First-principles data

1. clean Ta(110) vs. amorphous SiO2 with 4.1 OH/nm², initial uptake of RuO4 with no inhibitor, precursor pressure of 10 Pa: transition-state theory on optB88-vdW//r²SCAN+rVV10 (no better than guessing on published processes) (remark: r2SCAN+rVV10 missed its lab check on sticking probabilities; first steps on ideal surfaces, not a film's selectivity; one patch of a glass that a learned potential made; the limits are for a further step that takes 1 s or no time; the slab has a lower form; this approach missed its lab check on selectivity; uptake on Ta(110) may be too high) lower limit of log10 r_uptake(Ta(110)) − log10 r_uptake(SiO2) at 150 °C 10.1, lower limit of log10 r_uptake(Ta(110)) − log10 r_uptake(SiO2) at 250 °C 9.0, lower limit of log10 r_uptake(Ta(110)) − log10 r_uptake(SiO2) at 350 °C 8.2, orders of magnitude by which uptake on Ta(110) is faster than on SiO2 at 150 °C, upper limit 22.2, orders of magnitude by which uptake on Ta(110) is faster than on SiO2 at 250 °C, upper limit 21.1, orders of magnitude by which uptake on Ta(110) is faster than on SiO2 at 350 °C, upper limit 20.3